Simulation summary

- Br|Si3|CH3 at −1.2% strain with 9×10¹² electrons per cm²: r²SCAN Stark shift of the gap 20 meV, gate voltage 0.838 V, capacitance-equivalent thickness 1.48 nm
- CN|Ge1Si1|H at +1% strain with 25×10¹² electrons per cm²: Quantum ESPRESSO (PBE, charged gate) Stark shift of the gap 42 meV
- H|Ge1Si2|Cl at −1% strain with 20×10¹² holes per cm²: Quantum ESPRESSO (PBE, charged gate) Stark shift of the gap 76 meV, capacitance-equivalent thickness 1.67 nm
- H|Si1Ge1|Br at −1.5% strain with 20×10¹² electrons per cm²: our DFT code (LDA, charged gate) Stark shift of the gap -74 meV, capacitance-equivalent thickness 1.60 nm